ordered AlSe0.5S0.5, two-dimensional crystal
functional: r²SCAN
effective mass of electrons: 0.53 m0

C4H12Br4FeAs (space group F-43m), pressurized to 3 GPa
functional: HSE06+D3
net magnetization: 0.2 μ_B/atom

Sr2PtCd (space group R3m)
functional: optB86b-vdW
DOS near EF (about ±0.2 eV): 0.603 states/eV per atom

Hf2TaPdSi4 (space group Pmm2)
functional: MACE-MPA-0 (machine-learned potential)
ΔHf: -0.3 eV/atom

SrSnO3 (space group R-3)
functional: PET-MAD-S 1.6 (machine-learned potential)
incompressibility: 124 GPa

VWSi2C4 (space group P3m1)
functional: r²SCAN
mean atomic volume: 11 Å³ per atom

ScSb3Se4Te2 (space group Cm), uniaxially strained by -2% along [010]
functional: revPBE0
calculated smallest direct gap: 1.906 eV

Au3Ge (space group I4/mmm)
functional: PBEsol
ρ_calc: 16.01 g/cm³
mean NN distance: 2.888 angstrom
lattice constant a: 4.125 angstrom
lattice parameter c: 8.086 angstrom
minimum distance from Au to any other atom: 2.888 angstrom